| crystal | method | remark | ΔE_diss(0 K) [eV] |
|---|---|---|---|
| the gas-phase dissociation FeCpEt(CO)2 → FeEt(CO)2 + Cp | PBE0-D3(BJ)//ωB97X-D3(BJ) | not checked against measurements | 3.02 |